{"compound": "AlAs2GaN4", "space_group": "I-4, No. 82", "system": "on the lattice of AlIn2GaN4", "method": "TASK", "electronic DOS in a window of about ±0.2 eV centered on the Fermi energy [states/eV per atom]": 0.165}
{"compound": "TiZrCN", "space_group": "R3m", "system": "-2.4% uniaxial strain along [1-100]", "method": "v2-sregTM", "electronic DOS in a window of about ±0.2 eV centered on the Fermi energy [states/eV per atom]": 0.302, "avg. Fermi velocity v_F [10⁵ m/s]": 6.609}
{"compound": "AgPt4Ca", "space_group": "F-43m, No. 216", "method": "MN15-L", "remark": "doubtful", "electronic DOS in a window of about ±0.2 eV centered on the Fermi energy [states/eV per atom]": 0.485}
{"compound": "Mg3Au2Y3", "space_group": "P-62m, No. 189", "method": "SG4", "electronic DOS in a window of about ±0.2 eV centered on the Fermi energy [states/eV per atom]": 0.848}
{"compound": "AuNi3", "space_group": "P6_3/mmc, No. 194", "system": "on the lattice of Ni3In", "method": "HSE", "electronic DOS in a window of about ±0.2 eV centered on the Fermi energy [states/eV per atom]": 0.226, "spin polarisation in the vicinity of the Fermi level [%]": 5.21, "largest local magnetic moment (spin contribution) [μ_B]": 0.997}
{"compound": "B2 FeCo", "space_group": "Pm-3m, No. 221", "method": "AM05", "electronic DOS in a window of about ±0.2 eV centered on the Fermi energy [states/eV per atom]": 0.824, "avg. Fermi velocity v_F [10⁵ m/s]": 3.572, "spin polarisation in the vicinity of the Fermi level [%]": -61.92, "largest local magnetic moment (spin contribution) [μ_B]": 2.726, "experiment": "ordered moment = 2.9 μB (for Fe)"}
{"compound": "V5Ta4", "space_group": "I4/mmm, No. 139", "method": "WC", "electronic DOS in a window of about ±0.2 eV centered on the Fermi energy [states/eV per atom]": 1.563}
{"compound": "BiCoRh2", "space_group": "I4/mmm, No. 139", "method": "vdW-DF2", "electronic DOS in a window of about ±0.2 eV centered on the Fermi energy [states/eV per atom]": 0.458, "avg. Fermi velocity v_F [10⁵ m/s]": 4.273, "spin polarisation in the vicinity of the Fermi level [%]": 7.17, "largest local magnetic moment (spin contribution) [μ_B]": 1.560, "MAE (positive for easy axis) [meV per atom]": 0.100, "K_MCA (> 0 for an easy axis) [MJ/m³]": 1.068}